Calculated properties

formula, space group, measured, method, ΔH_f [eV/atom]
tetragonal Hf2Si3C5, I-4m2, -, DFT-LDA, -0.10
cotunnite hafnium(IV) oxide, -, HfO2 (phase not stated): formation enthalpy -266 kcal/mol (298 K), GGA-PBEsol, -3.48